First-principles data

HSE predicts that a substitutional W impurity at the Hf site in hafnium(IV) oxide (Pca2₁, no. 29) (remark: some electrons of W_Hf(-4) may be the host's own) has a metastable (4-/5-) charge transition level above the VBM of 5.84 eV and a metastable (4-/5-) charge transition level below the CBM of 0.24 eV.